Simulation summary

Crystal & Symmetry & Functional & Formation energy [eV/atom] \\
\hline
KNaN$_{2}$O$_{6}$ & Pc & r2SCANh & -0.99 \\
TaTeI$_{3}$ & C2/m & r2SCAN+D4 & -0.43 \\